Simulation summary

barium palladium silicide (Ba4Pd5Si3) (space group R3)
functional: r2SCAN meta-GGA
spin polarisation of the current, negative for the minority spin: 0.0 %
lowest plasma frequency of any direction: 2.03 eV
highest plasma frequency of any direction: 2.33 eV
resistivity times mean free path: 29.6 10⁻¹⁶ Ω m²
resistivity times mean free path, along the best axis: 27.3 10⁻¹⁶ Ω m²
resistivity times mean free path, along the worst axis: 35.6 10⁻¹⁶ Ω m²

titanium aluminum nitride (Ti36Al20N21) (space group P3m1)
functional: r2SCAN meta-GGA
spin polarisation of the current, negative for the minority spin: 0.0 %
lowest plasma frequency of any direction: 0.00 eV
highest plasma frequency of any direction: 3.81 eV
resistivity times mean free path: 20.3 10⁻¹⁶ Ω m²
resistivity times mean free path, along the best axis: 13.5 10⁻¹⁶ Ω m²
root-mean-square Fermi velocity: 3.37 10⁵ m/s